Calculated properties

| Compound | Space group | System | Method | Remark | Result | measured |
|---|---|---|---|---|---|---|
| Mg3ZnN | Pm-3m, cubic | - | DFT-PBEsol | without LO-TO splitting | ω_max(Γ) 505 1/cm | - |
| V4NiPd | Cmmm | +1.5% biaxial strain in the (001) plane | DFT-PBEsol | - | lowest zone-center optical phonon frequency (negative if imaginary) 80.24 1/cm | - |
| SrGeF6 | R-3m | - | LDA+U | - | volume 12 Å³ per atom | - |
| KAgAcScSe4 | P2/m, monoclinic | - | MACE-MPA-0 (machine-learned potential) | - | θD from the mean sound velocity 186.8 K | - |
| Ni3PdSi8 | Pm-3m | - | r²SCAN+rVV10 | doubtful: it includes the strain energy of another functional's geometry | E_f -0.3 eV atom⁻¹ | - |
| NaCaBi | F-43m, cubic | - | DFT-PBEsol | - | hole conductivity effective mass (directional harmonic mean) 1.597 mₑ; Voigt–Reuss–Hill shear modulus 15.46 GPa; Hill-averaged Young's modulus 38.82 GPa; elastic stiffness constant C11 47.19 GPa; elastic stiffness constant C12 16.09 GPa | - |
| Ca2MgTe3 | P-3m1, trigonal | - | DFT-r2SCAN | - | a-axis lattice constant 4.406 Å; c-axis length 10.83 Å; crystallographic density Dx 4.443 g cm⁻³; mean NN distance 3.092 Å | - |
| InGa2P3 | Cmc21, orthorhombic | - | DFT-PBEsol | doubtful | static dielectric constant 13 | - |
| Au4Al | I4/m, tetragonal | - | DFT-PBEsol | - | E_f -0.2 eV atom⁻¹ | - |
| Zr2NbIr | Ama2 | - | PET-OMAD-S (machine-learned potential) | without LO-TO splitting | ω_max(Γ) 249 1/cm | - |
| CaAl2Te4 | Cccm, orthorhombic | - | AM05 | - | calculated energy gap 1.4 eV | - |
| Ba2Sr2InGa3Al4 | I4mm | +3% shear strain between [110] and [001] | DFT-r2SCAN | without LO-TO splitting | ω_max(Γ) 267 1/cm | - |
| Mo5NbRh2 | P-4m2 | - | r²SCAN-L | - | volume 16 Å³ per atom | - |
| Bi4Se4I3Cl | Cm | - | rVV10 | - | hole conductivity effective mass (directional harmonic mean) 0.811 mₑ; Voigt–Reuss–Hill shear modulus 11.77 GPa; Hill-averaged Young's modulus 30.27 GPa; highest zone-center phonon frequency of the computed cell 176.4 1/cm; mixing enthalpy with respect to P63mc BiSeI and P63mc BiSeCl 5.623 meV per atom; VRH Poisson's ratio 0.286 | - |
| B2PAs | P-4m2, tetragonal | +1.5% (100) biaxial strain, out-of-plane dimension fixed | DD-r²SCANH | - | calculated minimum direct band gap 2.003 eV | - |
| RbBa2TaO5 | Immm, orthorhombic | - | DFT-PBEsol | doubtful | hole conductivity effective mass (directional harmonic mean) 2.779 mₑ | - |
| KAuBr2 | P63/mmc, hexagonal | - | DFT-PBEsol | without LO-TO splitting | ω_max(Γ) 259 1/cm | - |
| Ba4RhAsBrCl | P2/m | - | WC | - | mixing enthalpy with respect to P2/m Ba4RhAsBr2 and P2/m Ba4RhAsCl2 -3.748 meV per atom | - |
| NaLiZnSiSe4 | Pc, monoclinic | - | DFT-PBEsol | - | electron effective mass m* 0.27 mₑ | - |
| MoTaV2Ge2 | P4mm, tetragonal | - | DFT-PBEsol | - | volume 15 Å³ per atom | - |
| Ag4Zn2Al | I4/mmm, tetragonal | - | DFT-HSE06 | doubtful: it includes the strain energy of another functional's geometry | E_f 0.0 eV atom⁻¹ | - |
| LuSb2O4Cl | P4/mmm | +2.4% biaxial strain in the (100) plane | MS0 | - | volume 16 Å³ per atom | - |
| InGa5P5Sb | P3m1 | -1.2% biaxial strain in the (0001) plane | DFT-r2SCAN | - | out-of-plane strain normal to (0001) 0.451 % | - |
| Au3Cd | Pm-3m, cubic | - | DFT-HSE06 | doubtful: it includes the strain energy of another functional's geometry | E_f -0.1 eV atom⁻¹ | - |
| ε-Bi2O3 | - | under biaxial strain of -3% in the (100) plane | DFT-r2SCAN | - | lowest zone-center optical phonon frequency (negative if imaginary) 29.32 1/cm; relative permittivity εr (electronic contribution, averaged over directions) 5.200; long-wavelength refractive index n∞ averaged over polarisation directions 2.280 | unstrained Bi2O3 (α (bismite), P21/c): refractive index = 2.42 (at 589 nm) |
| Al2CO | I-42d, tetragonal | - | DFT-PBEsol | - | bulk modulus B 159 GPa | - |
| CaIrN | P42/mmc, tetragonal | - | DFT-PBEsol | - | volume 16 Å³ per atom | - |
| Si5C3 | R3m | +1% uniaxial strain along [0001] | Tersoff (force field) | - | volume 12 Å³ per atom | - |
| BaRuAsO6 | P312, trigonal | - | DFT-PBEsol | not the ground state | E_f -1.7 eV atom⁻¹ | - |
| NbTaC2 | R-3m, rhombohedral | - | DFT-r2SCAN | - | electronic density of states near the Fermi level (within about 0.2 eV) 0.329 states/eV per atom; average vF 7.681 10⁵ m/s; direction-averaged Drude plasma frequency 7.221 eV; Drude plasma frequency for light polarized in the basal plane 7.465 eV; c-axis Drude plasma frequency 6.708 eV; product of resistivity and electron mean free path, averaged over directions 8.135 10⁻¹⁶ Ω m² | - |
| KAcPb2Se4 | I4/mmm, tetragonal | - | PET-MAD-S 1.6 (machine-learned potential) | - | E_f -1.3 eV atom⁻¹ | - |
| Cu5Pb | R32, rhombohedral | - | DFT-r2SCAN | - | bulk modulus B 120 GPa | - |